{"formula": "InAsTe3", "sg": "P2_1/m, monoclinic", "xc": "r2SCAN+rVV10", "bulk modulus [GPa]": 32}